Calculated properties

[PET-OMat-S (machine-learned potential)] intermetallic AgIn₂ (space group Fm-3m, cubic) (remark: without LO-TO splitting): highest optical phonon frequency at Γ = 115 cm⁻¹
[RPBE] intermetallic WAg (space group Pm-3m, cubic): formation enthalpy = 1.2 eV per atom
[DFT-LDA] lithium copper chloride Li₅CuCl₆ (space group C2/m, monoclinic): volume per atom = 15 A^3/atom
[PET-MAD-S 1.6 (machine-learned potential)] Sb₄SeTe₅, freestanding sheet, +0.5% biaxial strain in its plane (remark: without LO-TO splitting): highest optical phonon frequency at Γ = 184 cm⁻¹
[r2SCAN+rVV10] Nd2CuO4-type La₂PdO₄, at 6 GPa (remark: doubtful): DOS within ~0.2 eV of E_F = 0.255 states/eV per atom
[GGA-PBEsol] GeZr₄O₁₀ (space group I4/mmm, tetragonal), at 12 GPa: volumetric strain = -4.397 %
[GGA-PBE] lead hafnium titanium oxide Pb₂HfTiO₆ (space group I4/m, tetragonal), +3% uniaxial strain along [100], other dimensions held: average nearest-neighbor distance ⟨d_NN⟩ = 2.145 Å, shortest Pb nearest-neighbour distance = 2.667 Å, largest Pb–ligand distance in the first coordination shell = 3.125 Å
[GGA-PBE] Ti₄Si₃Ge (space group P2/m, monoclinic), -1.5% uniaxial strain along [100]: largest Si–ligand distance in the first coordination shell = 3.009 Å, mean ε_trans = 0.394 %
[PET-OMat-S (machine-learned potential)] CsGeBrCl₂ (space group P4/mmm, tetragonal): elastic modulus C44 = 8.50 GPa, Poisson's ratio (Hill) = 0.281, aggregate compressional wave velocity V_P = 3.382 km/s, shear sound speed (polycrystalline) = 1.866 km/s, Debye temperature Θ_D from the average sound velocity = 194.5 K
[HSE] CuBiBr4 (space group Cmmm): calculated band gap E_g = 1.8 eV
[PET-OMAD-S+D3(BJ) (machine-learned potential)] zinc-blende SiC: formation enthalpy = -0.3 eV per atom [measured: formation enthalpy = -65.3 kJ/mol (β, cubic, 298 K)]
[r²SCAN] lead cobalt zinc sulfide Pb₂CoZnS₄ (space group P4/mmm, tetragonal): DOS within ~0.2 eV of E_F = 0.404 states/eV per atom, electron spin polarization in an energy window around E_F = -75.94 %, maximum spin magnetic moment on a single atom = 1.840 μB